Computed values

## MgZnGe₂O₄ (Pm), Pm order with 42% unlike pairs
DFT (PBEsol) results
energy relative to the Pm order with 50% unlike pairs: -99.18 meV/atom

## Sn4S5Se3 (Pm), Pm order with 46% unlike pairs
HSEsol results
remark: doubtful: it includes the strain energy of another functional's geometry
energy relative to the Pm order with 50% unlike pairs: 0.151 meV/atom